Calculated properties

Al2Ga2Pt3 (R-3m) by r2SCAN -> magnetic moment per atom 0.00 Bohr magnetons per atom
AlBr6Na3 (C2) by r2SCAN+rVV10 -> magnetic moment per atom 0.00 Bohr magnetons per atom
Cu2GeI4 (P2/m) by optB86b-vdW -> magnetic moment per atom 0.00 Bohr magnetons per atom
Heusler Co2SnTa by r2SCAN -> magnetic moment per atom 0.75 Bohr magnetons per atom
rutile GeO2 (P4_2/mnm) by r2SCAN+rVV10 -> magnetic moment per atom 0.00 Bohr magnetons per atom
RbTa2PSe2 (P63/mmc) by r2SCAN+rVV10 -> magnetic moment per atom 0.00 Bohr magnetons per atom
S2Zr (P6_3mc) by r2SCAN+D4 -> magnetic moment per atom 0.00 Bohr magnetons per atom
NaLaS2 (I41/amd) by r2SCAN -> magnetic moment per atom 0.00 Bohr magnetons per atom
C2NiY (Amm2) by r2SCAN -> magnetic moment per atom 0.00 Bohr magnetons per atom
Cl7Cs3I2Sc2 (C2/c) by r2SCAN+rVV10 -> magnetic moment per atom 0.00 Bohr magnetons per atom
rammelsbergite (As2Ni) by PBE -> magnetic moment per atom 0.00 Bohr magnetons per atom
ZrCd3 (Pm-3m) by r2SCAN -> magnetic moment per atom 0.00 Bohr magnetons per atom
Nb5S4Se6 (P-6m2) by PBE -> magnetic moment per atom 0.04 Bohr magnetons per atom
NiIn2 (Fm-3m) by r2SCAN+rVV10 -> magnetic moment per atom 0.00 Bohr magnetons per atom
GeMg2S4 (Fd-3m) by r2SCAN -> magnetic moment per atom 0.00 Bohr magnetons per atom
Ti5(CN2)N5 (P4/mmm) by r2SCAN -> magnetic moment per atom 0.00 Bohr magnetons per atom